helium (space group Fm-3m) by HSE06+D3 (remark: doubtful: two programs disagree under rVV10) → mass per unit volume 0.524 g/cm3, mean NN distance 2.618 Å, unit cell dimension a 3.702 Å, ⟨dNN⟩ (He site, 12-fold coordination) 2.618 Å
strontium hexaboride (space group Pm-3m) by DFT-PBEsol → longitudinal acoustic velocity (polycrystalline average) 9.306 km/s, isotropic aggregate VS 5.670 km/s, Debye temperature from elastic constants 854.2 K [experiment: Debye temperature 889 K]